Calculated properties

tetragonal In2GaN3 (space group #119) | PET-OMAD-S (machine-learned potential) | incompressibility 144 GPa